Compound & Symmetry & Case & Functional & Remark & Result \\
\hline
Ir₂PtNiSi₄ & Pm & (100) plane strained biaxially by -1% & r²SCAN & - & N(E) within ~0.2 eV of EF 0.228 states/eV per atom; strain energy 3.472 meV/atom; average in-plane stress (σxx + σyy)/2 (tensile > 0) -3.928 GPa \\
InBAsSb & Pmm2 & - & r²SCAN & doubtful & N(E) within ~0.2 eV of EF 0.236 states/eV per atom \\
Si2CGe & P3m1 & - & GGA-PBEsol & - & N(E) within ~0.2 eV of EF 0.177 states/eV per atom \\
GaBSb2 & P3m1 & - & revPBE & - & N(E) within ~0.2 eV of EF 0.068 states/eV per atom \\
PdAg₄Cd₂In & R3̄m & - & GGA-PBEsol & - & N(E) within ~0.2 eV of EF 0.294 states/eV per atom \\
Ge2Ga2Te5 & P-3m1 & - & rev-vdW-DF2 & - & N(E) within ~0.2 eV of EF 0.385 states/eV per atom \\
GeSb₂Se₄ & R3̄m & - & GGA-PBEsol & doubtful & N(E) within ~0.2 eV of EF 0.351 states/eV per atom \\
Ge2SbGaTe5 & P3m1 & +0.5% biaxial strain in the (0001) plane & r²SCAN & - & N(E) within ~0.2 eV of EF 0.228 states/eV per atom \\
RuPd₂Ni₃Si₃ & Amm2 & ε_biax = +3% in the (001) plane, all other strains zero & revPBE & - & N(E) within ~0.2 eV of EF 0.577 states/eV per atom; strain energy 29.09 meV/atom; average in-plane stress (σxx + σyy)/2 (tensile > 0) 10.95 GPa \\
Ti₂TaNi₃Ge₃ & Amm2 & - & GGA-PBE & - & N(E) within ~0.2 eV of EF 0.561 states/eV per atom \\
EuCo₂Si₂ & I4/mmm & (001) plane strained biaxially by -2% & GGA-PBE & doubtful & N(E) within ~0.2 eV of EF 0.936 states/eV per atom; spin polarization near the Fermi level 50.85 % \\
VTaSe₄ & P6̄m2 & (0001) plane strained biaxially by -1% & PBE+D3(BJ) & - & N(E) within ~0.2 eV of EF 0.583 states/eV per atom; spin polarization near the Fermi level -14.74 %; largest local spin magnetic moment μ_spin 0.905 μ_B; strain energy 2.659 meV/atom; average in-plane stress (σxx + σyy)/2 (tensile > 0) -2.001 GPa \\
HfTaTe₄ & P2/m & - & GGA-PBE & - & N(E) within ~0.2 eV of EF 0.521 states/eV per atom \\
YNi₂Si₂ & I4/mmm & +1.6% strain along the [100] axis, no transverse cell relaxation & LDA & - & N(E) within ~0.2 eV of EF 0.606 states/eV per atom \\
W₂MoSi₆ & C2/m & ε_biax = +1% in the (010) plane, all other strains zero & GGA-PBEsol & - & N(E) within ~0.2 eV of EF 0.093 states/eV per atom; strain energy 4.737 meV/atom; average in-plane stress (σxx + σyy)/2 (tensile > 0) 5.605 GPa \\
Cr3Ga & Pm-3n & - & GGA-PBEsol & - & N(E) within ~0.2 eV of EF 0.660 states/eV per atom \\